Within a collision-limit estimate on CCSD(T)//PBE0-D3(BJ), the gas-phase reaction Sn(NHMe)4 → Sn(NHMe)3 + NHMe (remark: not checked against measurements) is found to have an upper-bound log10 k(p→∞) at 200 °C, with k in s⁻¹ of -10.7, an upper-bound log10 k(p→∞) at 300 °C, with k in s⁻¹ of -5.4 and an upper-bound log10 k(p→∞) at 400 °C, with k in s⁻¹ of -1.7. Within HSE06 on r²SCAN geometries, a Zn atom (bonded to 4 O; 3.75 Å from the defect) at interstitial H (charge -1; as H on metal; nearest metals Ga at 1.7 Å, Zn at 1.7 Å, In at 3.0 Å, Ga at 3.0 Å and In at 3.2 Å) in a-In–Ga–Zn–O with cation ratio In:Ga:Zn = 2:2:1 (remark: such values missed their lab check; a learned potential made the glass; usually not the lowest form at this charge; includes a lasting rearrangement of the glass) is found to have a C_Q(⁶⁷Zn) of 16.1 MHz. An O atom (bonded to 2 In and 1 Ga; 2.98 Å from the defect) at interstitial H (charge -1; as H on metal; nearest metals Zn at 1.6 Å, In at 1.8 Å, Zn at 3.0 Å, Ga at 3.2 Å and In at 3.3 Å) in amorphous InGaZnO$_{4}$ cooled from the melt at 270 K/ps was studied in HSE06 on r²SCAN geometries (remark: such values missed their lab check; a learned potential made the glass; usually not the lowest form at this charge; includes a lasting rearrangement of the glass), where its electric quadrupole coupling constant C_Q of the O-17 nucleus equals 5.00 MHz. Within transition-state theory on ωB97M-V//r²SCAN+rVV10, HfI4 adsorbed on a full inhibitor layer of acetic acid (bound by AcOH + OH* → C2H3O2* + H2O; 3.4 per nm²), less one molecule per cell, on amorphous SiO$_{2}$ with 4.1×10¹⁴ OH/cm² (supercell area of 1.45 nm²) (remark: not checked against measurements; one patch of a glass that a learned potential made; the slab has a lower form; with estimated vibrations) is found to have an Arrhenius activation energy of molecular desorption at 250 °C of 1.62 eV, a log10 of the rate coefficient for molecular desorption in s⁻¹ at 150 °C of -1.1, a log10 of the rate coefficient for molecular desorption in s⁻¹ at 250 °C of 2.6 and a log10 of the rate coefficient for molecular desorption in s⁻¹ at 350 °C of 5.1. A neutral In atom on Si's site in clean antimony-terminated silicon (001) surface, 2×1 (surface supercell of 2.36 nm²) was studied in r²SCAN+rVV10 (remark: includes a rearrangement of the surface), where its mean length of the In atom's bonds to the host (in the third atomic layer (under a dimer row)) equals 2.54 Å. Within transition-state theory on r²SCAN-D4//PBE0-D3(BJ), the gas-phase reaction SeH(hmds) → Se + SiMe3(NHSiMe3) (hmds: bis(trimethylsilyl)amido) (remark: not checked against measurements; the products need a change of spin) is found to have a log10 of the first-order rate coefficient at the high-pressure limit, in s⁻¹, at 200 °C of -1.6, a log10 of the first-order rate coefficient at the high-pressure limit, in s⁻¹, at 300 °C of 0.9 and a log10 of the first-order rate coefficient at the high-pressure limit, in s⁻¹, at 400 °C of 2.7. Within a mean-field microkinetic model on rev-vdW-DF2 (worse than guessing on published processes), thermal ALD of ruthenium films on Ru(0001) from RuH$_{2}$(PF$_{3}$)$_{4}$, with N$_{2}$O as the second reactant (doses: 10 Pa for 2 s then 100 Pa for 10 s, with 5 s purges) (remark: this model missed its lab check; unlimited, CVD-like growth from an endless supply of gas; not yet steady) is found to have a net Ru growth per cycle at 100 °C of 0.16 atoms/nm² and a net Ru growth per cycle at 200 °C of 0.26 atoms/nm². Within r²SCAN-D4/SMD//B3LYP-D4 with no outer waters, the aqueous conversion of [Cu(C6H4N3)(H2O)] (linear, singlet, ligand bound by 1 ring N) to [Cu(C6H5N3)(OH)] (linear, singlet, ligand bound by 1 ring N, protonated at ring N) (balanced by liquid water; ligand, in any protonation state: benzotriazole) (remark: not checked against measurements) is found to have a standard ΔG at 25 °C of 1.0 kJ/mol. Within ωB97M-V//ωB97X-D3(BJ), loss of Br⁻ from gaseous MnBr(CO)₄⁻ to give Mn(CO)₄ (remark: not checked against measurements; a ground state's spin is unsure) is found to have a dissociation energy (T = 0 K) of 2.40 eV. Pt(111) slab with an OH adsorbate layer (A = 1.29 nm²) was studied in rev-vdW-DF2 (remark: at best metastable in rev-vdW-DF2), where its work function at an adsorbate density of 7.0 nm⁻² equals 6.19 eV, its mean atoms-in-molecules (Bader) net charge per adsorbate at 7.0 per square nanometre equals -0.34 e, its work function at an adsorbate density of 15.5 nm⁻² equals 6.38 eV and its mean atoms-in-molecules (Bader) net charge per adsorbate at 15.5 per square nanometre equals -0.30 e. Within TASK, a Si dangling bond with three O back bonds near the interface of SiO$_{2}$ on 4H-SiC{0001} polar faces (4.6 Å into a-SiO$_{2}$ from interface 1, SiO$_{2}$/4H-SiC(0001) (Si face)) (remark: one site in one model; shallow levels aren't counted) is found to have a thermodynamically stable charge state with E$_{F}$ at the 4H-SiC valence band maximum of 1 e and a lowest-formation-energy charge state at the 4H-SiC conduction band minimum of 0.00 e. A Ga atom (neighbours O at 1.85, 1.86 and 1.91 Å; nearest metal Zn at 3.07 Å; 1.67 Å from the defect) with the most spin in its sphere at an O vacancy (charge +1; the missing O was bonded to 1 Ga and 2 Zn; nearest metals Ga at 1.7 Å, Zn at 2.0 Å, Zn at 2.1 Å, Zn at 3.0 Å and Ga at 3.5 Å) in a-In–Ga–Zn–O with cation ratio In:Ga:Zn = 2:1:3 was studied in LAK on r²SCAN geometries (remark: a learned potential made the glass; this form is never the stable one in HSE06), where its local s spin magnetization inside the PAW sphere equals 0.107 electrons, its p component of the local spin magnetization in the PAW sphere equals 0.104 electrons and its d-projected spin population within the atomic PAW sphere equals 0.002 electrons. Within r²SCAN-D4//ωB97X-D3(BJ), gaseous CHCl=CHCl (name: (Z)-1,2-dichloroethylene) (remark: this method's mean absolute error is over its lab check's limit) is found to have a vertical ionisation energy (VIE) of 9.47 eV. SiF$_{2}$I$_{2}$/IrSi(011), Si-terminated, axes b < a < c was studied in detailed balance with unit sticking on rev-vdW-DF2 (remark: this method missed its lab check on binding energies), where its common logarithm of the desorption rate coefficient k$_{des}$ in s⁻¹ at 200 °C equals 10.9, its common logarithm of the desorption rate coefficient k$_{des}$ in s⁻¹ at 300 °C equals 11.9 and its common logarithm of the desorption rate coefficient k$_{des}$ in s⁻¹ at 400 °C equals 12.5. wz-AlN with a cation-site La concentration of 16.7% ((0001) film, biaxial strain ε = +1%, one quasi-random cation arrangement in an Al$_{40}$La$_{8}$N$_{48}$ cell) was studied in r²SCAN+rVV10 (remark: this method missed its lab check), where its high-frequency relative permittivity ε$_{∞}$ perpendicular to c equals 5.14 and its high-frequency relative permittivity ε$_{∞}$ along c equals 5.23. Within ωB97M-V//ωB97X-D3(BJ), gaseous TaMe3 (name: trimethyltantalum) (remark: a ground state's spin is unsure; spin-contaminated) is found to have a cation relaxation energy (E$_{relaxed}$ − E$_{neutral}$ geometry) of -0.27 eV and an anion relaxation energy (E$_{relaxed}$ − E$_{neutral}$ geometry) of -0.18 eV.